DFT results

alpha-germanium monotelluride (R3m, no. 160), Se-for-Te substitution
functional: r2SCAN+rVV10 with HSE06 band edges
remark: this method missed its lab check
only thermodynamically stable charge state: 0.00 e